compound & space group & case & method & remark & result \\
\hline
an extra F atom in amorphous Ti37Al27C36 & - & mean over cells, no tunneling & r2SCAN + harmonic transition-state theory & not checked against measurements; a cell of the glass isn't fully settled; the glass itself settled at a site, which makes this unsure; a site's energy may be too low, if the glass itself settled; a most stable site has a host atom moved to another place, and a lower one may have been missed; for H in metallic glasses such barriers are mostly above the measured ones; a learned potential made the glass; may be off by several orders of magnitude & log10 of the diffusivity in m²/s (25 °C) -33.8; log10 of the diffusivity in m²/s (100 °C) -28.3; log10 of the diffusivity in m²/s (400 °C) -18.7 \\
scandium trialuminide & Pm-3m, no. 221 & S(i) diffusion & r2SCAN+rVV10 + harmonic transition-state theory on rescaled r2SCAN geometries and vibrations & not checked against measurements; most of the impurity would be trapped at vacancies, so a measured diffusivity would be lower & log10 of the diffusivity in m²/s (100 °C) -19.3; log10 of the diffusivity in m²/s (400 °C) -13.9; log10 of the diffusivity in m²/s (800 °C) -11.4; activation energy of diffusion (Arrhenius slope at 400 °C) 0.90 eV; log10 of the diffusion prefactor D0 in m²/s (400 °C) -7.1 \\
ruthenium metal & P6_3/mmc, no. 194 & C(i) diffusion, parallel to [001], where diffusion is fastest & r2SCAN+rVV10 + harmonic transition-state theory on rescaled r2SCAN geometries and vibrations & the same calculation in r2SCAN missed its lab check on diffusivities & log10 of the diffusivity in m²/s (100 °C) -26.4; log10 of the diffusivity in m²/s (400 °C) -17.4; log10 of the diffusivity in m²/s (800 °C) -13.2; activation energy of diffusion (Arrhenius slope at 400 °C) 1.50 eV; log10 of the diffusion prefactor D0 in m²/s (400 °C) -6.1 \\
titanium trialuminide & I4/mmm, no. 139 & C(i) diffusion, fast-diffusion direction, almost isotropic & r2SCAN+rVV10 + harmonic transition-state theory on rescaled r2SCAN geometries and vibrations & not checked against measurements & log10 of the diffusivity in m²/s (100 °C) -35.4; log10 of the diffusivity in m²/s (400 °C) -22.2; log10 of the diffusivity in m²/s (800 °C) -15.9; activation energy of diffusion (Arrhenius slope at 400 °C) 2.21 eV; log10 of the diffusion prefactor D0 in m²/s (400 °C) -5.6 \\
tungsten & Im-3m, no. 229 & I(i) diffusion & PBEsol + harmonic transition-state theory on rescaled r2SCAN geometries and vibrations & not checked against measurements; the small cell strains the interstitial, raising its energy; the small cell strains the saddle, raising its energy; most of the impurity would be trapped at vacancies, so a measured diffusivity would be lower & log10 of the diffusivity in m²/s (100 °C) -13.0; log10 of the diffusivity in m²/s (400 °C) -10.5; log10 of the diffusivity in m²/s (800 °C) -9.4; activation energy of diffusion (Arrhenius slope at 400 °C) 0.41 eV; log10 of the diffusion prefactor D0 in m²/s (400 °C) -7.4 \\
Nb & Im-3m & C migration by the interstitial mechanism & PBEsol + harmonic transition-state theory on rescaled r2SCAN geometries and vibrations & the same calculation in r2SCAN missed its lab check on diffusivities & log10 of the diffusivity in m²/s (100 °C) -25.9; log10 of the diffusivity in m²/s (400 °C) -17.3; log10 of the diffusivity in m²/s (800 °C) -13.3; activation energy of diffusion (Arrhenius slope at 400 °C) 1.43 eV; log10 of the diffusion prefactor D0 in m²/s (400 °C) -6.6 \\
cobalt & Fm-3m, no. 225 & B(i) diffusion, ferromagnetic phase & PBEsol + harmonic transition-state theory on rescaled RPBE geometries and vibrations & the same calculation in RPBE missed its lab check on diffusivities & log10 of the diffusivity in m²/s (100 °C) -26.8; log10 of the diffusivity in m²/s (400 °C) -17.4; log10 of the diffusivity in m²/s (800 °C) -13.0; activation energy of diffusion (Arrhenius slope at 400 °C) 1.57 eV; log10 of the diffusion prefactor D0 in m²/s (400 °C) -5.7 \\
titanium & P6_3/mmc, no. 194 & H(i) diffusion, quantum tunneling not included, direction of highest diffusivity, approximately isotropic & RPBE + harmonic transition-state theory on rescaled r2SCAN geometries and vibrations & the same calculation in r2SCAN missed its lab check on activation energies & log10 of the diffusivity in m²/s (100 °C) -12.9; log10 of the diffusivity in m²/s (400 °C) -9.8; log10 of the diffusivity in m²/s (800 °C) -8.5; activation energy of diffusion (Arrhenius slope at 400 °C) 0.49 eV; log10 of the diffusion prefactor D0 in m²/s (400 °C) -6.1 \\
additional H atom in a-TiSi & - & over-barrier hopping only, averaged over simulation cells & r2SCAN + harmonic transition-state theory & not checked against measurements; for H in metallic glasses such barriers are mostly above the measured ones; a learned potential made the glass; may be off by several orders of magnitude & log10 of the diffusivity in m²/s (25 °C) -25.6; log10 of the diffusivity in m²/s (100 °C) -21.7; log10 of the diffusivity in m²/s (400 °C) -14.8 \\
nickel monoaluminide & Pm-3m, no. 221 & P(i) diffusion & PBEsol + harmonic transition-state theory on rescaled r2SCAN geometries and vibrations & not checked against measurements; most of the impurity would be trapped at vacancies, so a measured diffusivity would be lower & log10 of the diffusivity in m²/s (100 °C) -9.9; log10 of the diffusivity in m²/s (400 °C) -8.7; log10 of the diffusivity in m²/s (800 °C) -8.3; activation energy of diffusion (Arrhenius slope at 400 °C) 0.18 eV; log10 of the diffusion prefactor D0 in m²/s (400 °C) -7.4 \\
purple gold & Fm-3m, no. 225 & Cl(i) diffusion & r2SCAN + harmonic transition-state theory & not checked against measurements; the barrier differs much at the rougher settings that chose the path; most of the impurity would be trapped at vacancies, so a measured diffusivity would be lower; reaching this path from the most stable site may cost more & log10 of the diffusivity in m²/s (100 °C) -11.9; log10 of the diffusivity in m²/s (400 °C) -10.0; log10 of the diffusivity in m²/s (800 °C) -9.1; activation energy of diffusion (Arrhenius slope at 400 °C) 0.32 eV; log10 of the diffusion prefactor D0 in m²/s (400 °C) -7.6 \\
NiSi & Pnma & N migration by the interstitial mechanism, in the slowest direction, along [010] & RPBE + harmonic transition-state theory on rescaled r2SCAN geometries and vibrations & not checked against measurements; one hop wasn't confirmed by a DFT saddle, so a barrier may be higher; reaching this path from the most stable site may cost more & log10 of the diffusivity in m²/s (100 °C) -18.1; log10 of the diffusivity in m²/s (400 °C) -12.8; log10 of the diffusivity in m²/s (800 °C) -10.3; activation energy of diffusion (Arrhenius slope at 400 °C) 0.89 eV; log10 of the diffusion prefactor D0 in m²/s (400 °C) -6.2 \\
TiSi & Pnma & O migration by the interstitial mechanism, in the slowest direction, along [001] & RPBE + harmonic transition-state theory on rescaled r2SCAN geometries and vibrations & not checked against measurements; most of the impurity would be trapped at vacancies, so a measured diffusivity would be lower & log10 of the diffusivity in m²/s (100 °C) -22.6; log10 of the diffusivity in m²/s (400 °C) -15.4; log10 of the diffusivity in m²/s (800 °C) -12.1; activation energy of diffusion (Arrhenius slope at 400 °C) 1.20 eV; log10 of the diffusion prefactor D0 in m²/s (400 °C) -6.5 \\
titanium aluminide & P4/mmm, no. 123 & O(i) diffusion, along the axis of minimum mobility, little anisotropy & PBEsol + harmonic transition-state theory on rescaled r2SCAN geometries and vibrations & not checked against measurements; run without spin, though r2SCAN would give the crystal moments; a lower path may have been missed; reaching this path from the most stable site may cost more & log10 of the diffusivity in m²/s (100 °C) -24.5; log10 of the diffusivity in m²/s (400 °C) -16.2; log10 of the diffusivity in m²/s (800 °C) -12.3; activation energy of diffusion (Arrhenius slope at 400 °C) 1.39 eV; log10 of the diffusion prefactor D0 in m²/s (400 °C) -5.8 \\
dinickel silicide & Pnma, no. 62 & F(i) diffusion, along [100], the slowest diffusion direction & PBEsol + harmonic transition-state theory on rescaled r2SCAN geometries and vibrations & not checked against measurements; most of the impurity would be trapped at vacancies, so a measured diffusivity would be lower & log10 of the diffusivity in m²/s (100 °C) -15.3; log10 of the diffusivity in m²/s (400 °C) -11.5; log10 of the diffusivity in m²/s (800 °C) -9.8; activation energy of diffusion (Arrhenius slope at 400 °C) 0.62 eV; log10 of the diffusion prefactor D0 in m²/s (400 °C) -6.8 \\
RhAl & Pm-3m & B migration by the interstitial mechanism & r2SCAN + harmonic transition-state theory & not checked against measurements; most of the impurity would be trapped at vacancies, so a measured diffusivity would be lower & log10 of the diffusivity in m²/s (100 °C) -16.0; log10 of the diffusivity in m²/s (400 °C) -11.7; log10 of the diffusivity in m²/s (800 °C) -9.7; activation energy of diffusion (Arrhenius slope at 400 °C) 0.71 eV; log10 of the diffusion prefactor D0 in m²/s (400 °C) -6.4 \\